[r2SCAN meta-GGA] NiSbTe (P2₁3, cubic): magnetic moment per atom = 0.00 μB/atom
[r2SCAN meta-GGA] (1 1 0)-oriented Zn₂BaSi₂O₇ surface (Cmcm, orthorhombic) (remark: about 1.3 eV less on a face of like energy): E_vac − E_CBM (semilocal DFT) = 3.07 eV, semilocal IP = 7.08 eV
[r2SCAN meta-GGA] Ir₁₆CoSi₁₅ (Cm, monoclinic): computed E_g = 0.00 eV
[r2SCAN meta-GGA] BaBS3 (P21/c): formation energy from the elements = -1.30 eV/atom
[HSE06 hybrid DFT] Mg₂BaO₃ (P3̄m1, trigonal): computed minimum vertical gap between the valence and conduction bands = 3.09 eV
[r2SCAN+rVV10] (1 0 0)-oriented chalcopyrite zinc germanium diarsenide surface: surface formation energy = 0.94 J m⁻²
[HSEsol] Al₃₂GeSi₁₅Te₁₆ (P4̄, tetragonal): magnetic moment per atom = 0.00 μB/atom
[r2SCAN+rVV10] Ga₂MgSiAs₄ (I4̄2m, tetragonal): magnetic moment per atom = 0.00 μB/atom
[r2SCAN meta-GGA] L12 Ni3Sn (Pm-3m): signed spin polarisation of the current (majority +, minority −) = 0.00 %, minimum plasma frequency over all directions = 1.74 eV, plasma frequency maximized over polarization directions = 1.74 eV, ρλ figure of merit = 30.3 10⁻¹⁶ Ω m², resistivity × electron MFP, best axis = 30.3 10⁻¹⁶ Ω m², resistivity scaling figure of merit ρ_0 × λ (worst axis) = 30.3 10⁻¹⁶ Ω m²
[the study of a defect (r2SCAN, against HSE06's band edges)] lead disulfide (I4/mcm, tetragonal), interstitial nickel (Niᵢ): E_form (mid-gap Fermi level, growth conditions favoring the defect) = 2.11 eV, interstitial formation energy at mid-gap (elemental reference) = 0.82 eV
[r2SCAN meta-GGA] Al₄La₂Ba₆O₁₅ (Cc, monoclinic): r2SCAN electronic dielectric constant = 3.75
[r2SCAN meta-GGA] ZnNi₂Tb₂ (Immm, orthorhombic): elastic shear modulus = 34 GPa, Young's modulus = 90 GPa
[the study of doping limits (r2SCAN, against HSE06's band edges)] rubidium thulium double tungstate (P3̄m1, trigonal): p-type doping limit relative to the valence band maximum = 2.26 eV
[the study of adsorption in HSE06+D4 (starting from r2SCAN's structures)] (1 0 2̄)-oriented Na₅GeAs₃ surface (P2₁/c, monoclinic) (remark: at this coverage): energy change on hydrogen adsorption using the HSE06 hybrid functional with Grimme's D4 dispersion = 0.68 eV, E_ads(H) − E_ads(S) (HSE06+D4) = 1.69 eV
[r2SCAN meta-GGA] CoLa₃ (Pnma, orthorhombic), interstitial helium (Heᵢ): binding energy (BE) of one additional He atom = -1.13 eV, effective volume of one added helium atom = 8.6 Å³, change in total cell magnetisation on addition of one helium atom = -0.16 μB
[r2SCAN meta-GGA] (0 0 1)-oriented WTa₄GeB₂ surface (I4/mcm, tetragonal) (remark: on the Ta side of (001), with the saddle 0.89 eV below the gas): activation barrier E_a for dissociative adsorption of H₂O(g) calculated with the r2SCAN functional = 0.00 eV
[r2SCAN meta-GGA] rock-salt ZrS (Fm-3m), no spin: crystallographic density D_x = 5.74 g cm⁻³, atomisation energy per atom = 5.87 eV/atom, DOS at the Fermi level = 0.658 per eV per atom
[r2SCAN+U] olivine lithium cobalt(II) phosphate: crystallographic density D_x = 3.77 g cm⁻³, E_compound − E_competing phases = -4 meV/atom
[r2SCAN meta-GGA] Sc₆Sb₅Te (C2/m, monoclinic): elongation of the Wulff polyhedron = 1, Wulff shape flatness = 1.001, area fraction of the dominant facet family in the Wulff shape = 67 %, area-weighted mean surface energy from the Wulff construction = 0.54 J m⁻², formation energy of a 5-nanometer particle = -1.049 eV/atom, Wulff shape sphericity Ψ = 0.81
[r2SCAN meta-GGA] V₃B₄ (Immm, orthorhombic): formation energy from the elements = -0.88 eV/atom [experimental value: formation enthalpy -486.6 kJ/mol (298 K)]
[r2SCAN meta-GGA] RhTaP (Pnma, orthorhombic): computed E_g = 0.00 eV [experimental value: band gap 0 eV (C37 (Co2Si type), a metal, no gap)]
[r2SCAN+rVV10] CsCrO3Cl (Pnma): crystallographic density D_x = 3.61 g cm⁻³, E_compound − E_competing phases = -5 meV/atom, atomisation energy per atom = 4.33 eV/atom
[r2SCAN+rVV10] Ga₃CoHoGe (I4mm, tetragonal): K_0 = 104 GPa
[r2SCAN+U] Zr7SnMo8O32 (I-4): elastic shear modulus = 119 GPa, Young's modulus = 302 GPa
[r2SCAN meta-GGA] ZnInGeAs3 (C2221), (130) surface: r²SCAN adsorption energy E_ads of molecularly adsorbed NH₃ = -1.17 eV
[r2SCAN+rVV10] Te₃Se (C2/m, monoclinic): magnetic moment per atom = 0.00 μB/atom
[r2SCAN meta-GGA] LaAsP₄ (P2₁/m, monoclinic): formation energy from the elements = -0.67 eV/atom
[r2SCAN meta-GGA] Y9In3N2 (P-3m1) (remark: the magnetic order is undecided): maximum local magnetic moment = 0.08 μB, μ_0M_s = 0.06 T, absolute DOS spin polarization at E_F = 30 %
[r2SCAN meta-GGA] (1 2 1)-oriented Rh₅LaSi₂ surface (Immm, orthorhombic): work function = 4.32 eV
[r2SCAN, harmonic] Al₂Si₂O₇ (C2/c, monoclinic): lowest zone-centre optical mode frequency calculated with r2SCAN (negative if imaginary) = 130 cm⁻¹, ω_max(Γ) (r2SCAN, no LO-TO splitting) = 1130 cm⁻¹, lowest wavenumber of the cell-doubling phonons calculated with r2SCAN (negative if imaginary) = 97 cm⁻¹, largest imaginary phonon frequency (r2SCAN, given as negative, 0 if none) = 0 cm⁻¹, highest frequency in the r²SCAN phonon dispersion = 1182 cm⁻¹, mean phonon wavenumber at the r²SCAN level = 539 cm⁻¹
[HSE06 hybrid DFT] rhombohedral lanthanum aluminium oxide: formation energy from the elements = -3.44 eV/atom [experimental value: formation enthalpy -1801.6 kJ/mol (perovskite, 298 K)]
[G0W0 with the Bethe-Salpeter equation (from r2SCAN)] LiRb₂PO₄ (Cmc2₁, orthorhombic): computed optical gap E_opt from G_0W_0 plus the Bethe-Salpeter equation = 7.21 eV, lowest G₀W₀-BSE excitation energy at Q = 0 = 7.24 eV, computed exciton binding energy included in the optical gap = 0.97 eV